{"formula": "low-density a-InGaZnO4 (ρ = 4.75 g/cm³)", "case": "O atom (neighbours Ga at 1.81 Å (which has 4 O), In at 2.09 Å (5 O), Zn at 2.18 Å (5 O), In at 2.41 Å (5 O)), defect-free, quenched sample 8, 1 eV broadening, energy scale calibrated to ZnO's measured peak", "xc": "r2SCAN with a full core hole", "remark": "such values missed their lab check; a learned potential made the glass", "E_onset (O K-edge, σ = 0.25 Mb) [eV]": 531.95, "absorption-weighted mean photon energy ⟨E⟩ at the O K edge from 528 to 548 eV [eV]": 538.44, "energy of the 1st of 2 peaks in the oxygen K-edge X-ray absorption spectrum [eV]": 534.6, "position of the 2nd of 2 oxygen K-edge absorption peaks [eV]": 538.7}